DFT results

Calculations on the solute Ag on the (111) surface of Pt in Fm-3m (unreconstructed, with the B step (close-packed, with a triangular microfacet), on the vicinal (332) surface with terraces 12.8 Å wide, one Ag per 8.3 Å of step, with Ag as an adatom on the terrace, in an fcc hollow) with DFT-PBEsol yield a vertical distance above the unrelaxed terrace plane of 2.13 Å and a shortest Ag-Pt interatomic distance of 2.68 Å. With harmonic transition-state theory on r2SCAN+rVV10//rev-vdW-DF2, we obtain for Co(PF$_{3}$)$_{4}$* dissociation to Co(PF$_{3}$)$_{3}$* + PF$_{3}$* on CoSi$_{2}$(111)-Si (remark: the same calculation in rev-vdW-DF2 missed its lab check on barriers; the surface itself rearranges; the saddle is mainly another motion than the bond's breaking) a log10 k$_{f}$(200 °C) in s⁻¹ of 11.4, a log10 k$_{f}$(300 °C) in s⁻¹ of 11.5 and a log10 k$_{f}$(400 °C) in s⁻¹ of 11.6.